Computed values

MACE-MPA-0 (machine-learned potential) run on orthorhombic Cs2Li2TiTe4 (C222, orthorhombic) finished: shear modulus (Hill average) = 8.41 GPa, Young's modulus (Hill average) = 21.26 GPa, Poisson's ratio (Hill average) = 0.264, longitudinal speed of sound in a polycrystal = 2.554 km/s, transverse speed of sound in a polycrystal = 1.447 km/s, elastic Debye temperature = 141.9 K
PET-MAD-S 1.6+D3(BJ) (machine-learned potential) run on trigonal Cd2HgZn3S6 (P3m1, trigonal) finished: shear modulus (Hill average) = 20.66 GPa, Young's modulus (Hill average) = 56.21 GPa, elastic constant C11 = 92.51 GPa, elastic constant C12 = 52.87 GPa, elastic constant C13 = 47.94 GPa, elastic constant C33 = 123.4 GPa
PET-OMAD-S (machine-learned potential) run on trigonal Sc3RuRh2 (P-3m1, trigonal) finished: shear modulus (Hill average) = 64.74 GPa, Young's modulus (Hill average) = 168.4 GPa, highest zone-centre vibration of the computed cell = 256.3 cm⁻¹, energy of mixing from ScRh and ScRu in the Pm-3m structure = -34.26 meV/atom, Poisson's ratio (Hill average) = 0.301, longitudinal speed of sound in a polycrystal = 5.454 km/s
MACE-MPA-0 (machine-learned potential) run on cubic TaRuCu4 (F-43m, cubic) finished: shear modulus (Hill average) = 78.36 GPa, Young's modulus (Hill average) = 208.4 GPa, elastic constant C11 = 326.1 GPa, elastic constant C12 = 143.5 GPa, elastic constant C44 = 70.74 GPa, Poisson's ratio (Hill average) = 0.330
PET-OMat-S (machine-learned potential) run on cubic Ca4Ru (Pm-3m, cubic) finished: shear modulus (Hill average) = 13.76 GPa, Young's modulus (Hill average) = 35.44 GPa, elastic constant C11 = 57.03 GPa, elastic constant C12 = 13.30 GPa, elastic constant C44 = 9.99 GPa, Poisson's ratio (Hill average) = 0.288
r2SCAN run on Ge3SnO8 (P2/m) finished: shear modulus (Hill average) = 131.9 GPa, Young's modulus (Hill average) = 334.5 GPa, Poisson's ratio (Hill average) = 0.268, longitudinal speed of sound in a polycrystal = 8.057 km/s, transverse speed of sound in a polycrystal = 4.533 km/s
PET-OMAD-S (machine-learned potential) run on AgCu5 (P4/mmm) finished: shear modulus (Hill average) = 48.74 GPa, Young's modulus (Hill average) = 131.4 GPa, elastic constant C11 = 217.6 GPa, elastic constant C12 = 93.70 GPa, elastic constant C13 = 130.4 GPa, elastic constant C33 = 160.7 GPa
PET-OMAD-S (machine-learned potential) run on orthorhombic TiZr2Pt (Ama2, orthorhombic) finished: shear modulus (Hill average) = 55.58 GPa, Young's modulus (Hill average) = 146.6 GPa, Poisson's ratio (Hill average) = 0.319, longitudinal speed of sound in a polycrystal = 4.632 km/s, transverse speed of sound in a polycrystal = 2.390 km/s, elastic Debye temperature = 303.2 K